Calculated properties

F3HgTl (Pm-3m, no. 221) by PBEsol (remark: doubtful: two programs disagree under PBEsol) => computed band gap 1.30 eV
ZrPdSi (Pnma), +3% biaxial strain in the (001) plane by mBEEF => computed band gap 0.00 eV